r2SCAN meta-GGA run on intermetallic MgHfZr6 [P4/mmm] finished: interband ε_2 at 3 eV = 14, interband ε_2 at 5 eV = 7.2
r2SCAN meta-GGA run on EuRu2As2 [I4/mmm] finished: interband ε_2 at 3 eV = 10, interband ε_2 at 5 eV = 8.3
r2SCAN meta-GGA run on intermetallic Pt9Cu2Au [P4/mmm] finished: interband ε_2 at 0.5 eV = 122, interband ε_2 at 0.75 eV = 100, interband ε_2 at 1 eV = 50, interband ε_2 at 1.25 eV = 33, interband ε_2 at 1.5 eV = 27, interband ε_2 at 2 eV = 21
r2SCAN meta-GGA run on Y2MnGa6 [Fm-3m] finished: interband ε_2 at 0.5 eV = 33, interband ε_2 at 0.75 eV = 33, interband ε_2 at 1 eV = 27, interband ε_2 at 1.25 eV = 24, interband ε_2 at 1.5 eV = 24, interband ε_2 at 2 eV = 26
r2SCAN meta-GGA run on titanium niobium vanadium boride (TiNb2V2B6) [Cmmm] finished: interband ε_2 at 0.5 eV = 73, interband ε_2 at 0.75 eV = 53, interband ε_2 at 1 eV = 42, interband ε_2 at 1.25 eV = 33, interband ε_2 at 1.5 eV = 28, interband ε_2 at 2 eV = 19
r2SCAN meta-GGA run on intermetallic MgZn3 [P63/mmc] finished: interband ε_2 at 3 eV = 8.1, interband ε_2 at 5 eV = 1.5
r2SCAN meta-GGA run on calcium palladium germanide (Ca2PdGe3) [Fmmm] finished: interband ε_2 at 0.5 eV = 38, interband ε_2 at 0.75 eV = 23, interband ε_2 at 1 eV = 10, interband ε_2 at 1.25 eV = 8.6, interband ε_2 at 1.5 eV = 8.4, interband ε_2 at 2 eV = 15
r2SCAN meta-GGA run on La3PdAu2Hg2In [Amm2] finished: interband ε_2 at 3 eV = 10, interband ε_2 at 5 eV = 6.5
r2SCAN meta-GGA run on intermetallic Cu3Ga [P63/mmc] finished: interband ε_2 at 3 eV = 12, interband ε_2 at 5 eV = 7.7
r2SCAN meta-GGA run on La2Rh2Zn [P4/mbm] finished: interband ε_2 at 0.5 eV = 81, interband ε_2 at 0.75 eV = 44, interband ε_2 at 1 eV = 33, interband ε_2 at 1.25 eV = 33, interband ε_2 at 1.5 eV = 32, interband ε_2 at 2 eV = 23
r2SCAN meta-GGA run on Y5TiAs6 [C2/m] finished: interband ε_2 at 0.5 eV = 9.1, interband ε_2 at 0.75 eV = 5.9, interband ε_2 at 1 eV = 7.7, interband ε_2 at 1.25 eV = 11, interband ε_2 at 1.5 eV = 10, interband ε_2 at 2 eV = 12
r2SCAN meta-GGA run on NbAu3Zn2 [P4/mmm] finished: interband ε_2 at 0.5 eV = 94, interband ε_2 at 0.75 eV = 65, interband ε_2 at 1 eV = 39, interband ε_2 at 1.25 eV = 22, interband ε_2 at 1.5 eV = 12, interband ε_2 at 2 eV = 14
r2SCAN meta-GGA run on intermetallic MgAg2Zn [Imm2] finished: interband ε_2 at 0.5 eV = 37, interband ε_2 at 0.75 eV = 61, interband ε_2 at 1 eV = 55, interband ε_2 at 1.25 eV = 30, interband ε_2 at 1.5 eV = 20, interband ε_2 at 2 eV = 13
r2SCAN meta-GGA run on tantalum chromium germanide (Ta2Cr3Ge) [P63/mmc] finished: interband ε_2 at 3 eV = 20, interband ε_2 at 5 eV = 12
r2SCAN+rVV10 run on RbEuS2 [R-3m] finished: interband ε_2 at 0.5 eV = 2.0, interband ε_2 at 0.75 eV = 2.3, interband ε_2 at 1 eV = 2.1, interband ε_2 at 1.25 eV = 2.1, interband ε_2 at 1.5 eV = 2.3, interband ε_2 at 2 eV = 1.8
r2SCAN+rVV10 run on La4PSe3 [Cmmm] finished: interband ε_2 at 0.5 eV = 47, interband ε_2 at 0.75 eV = 10, interband ε_2 at 1 eV = 3.7, interband ε_2 at 1.25 eV = 2.0, interband ε_2 at 1.5 eV = 1.4, interband ε_2 at 2 eV = 1.4
r2SCAN meta-GGA run on Sc6SiAs2Se3 [C2/m] finished: interband ε_2 at 0.5 eV = 1.7, interband ε_2 at 0.75 eV = 1.1, interband ε_2 at 1 eV = 3.0, interband ε_2 at 1.25 eV = 5.6, interband ε_2 at 1.5 eV = 7.1, interband ε_2 at 2 eV = 10
r2SCAN meta-GGA run on Pt2Cu5Zn [Pbam] finished: interband ε_2 at 0.5 eV = 18, interband ε_2 at 0.75 eV = 27, interband ε_2 at 1 eV = 58, interband ε_2 at 1.25 eV = 44, interband ε_2 at 1.5 eV = 29, interband ε_2 at 2 eV = 17
r2SCAN meta-GGA run on intermetallic SrPt2Zn2 [I4/mmm] finished: interband ε_2 at 0.5 eV = 55, interband ε_2 at 0.75 eV = 27, interband ε_2 at 1 eV = 22, interband ε_2 at 1.25 eV = 17, interband ε_2 at 1.5 eV = 12, interband ε_2 at 2 eV = 15
r2SCAN meta-GGA run on ZrAsP [Pnma] finished: interband ε_2 at 3 eV = 24, interband ε_2 at 5 eV = 15
r2SCAN meta-GGA run on intermetallic Ba2Rh3Sn [R-3m] finished: interband ε_2 at 3 eV = 11, interband ε_2 at 5 eV = 6.3
r2SCAN meta-GGA run on intermetallic Ag4Zn3Al2 [P-1] finished: interband ε_2 at 0.5 eV = 56, interband ε_2 at 0.75 eV = 42, interband ε_2 at 1 eV = 32, interband ε_2 at 1.25 eV = 27, interband ε_2 at 1.5 eV = 27, interband ε_2 at 2 eV = 26
r2SCAN meta-GGA run on intermetallic Cr2FeIr [Immm] finished: interband ε_2 at 3 eV = 23, interband ε_2 at 5 eV = 8.7
r2SCAN meta-GGA run on intermetallic HfZr3Fe4 [P4/mmm] finished: interband ε_2 at 0.5 eV = 33, interband ε_2 at 0.75 eV = 43, interband ε_2 at 1 eV = 44, interband ε_2 at 1.25 eV = 36, interband ε_2 at 1.5 eV = 29, interband ε_2 at 2 eV = 23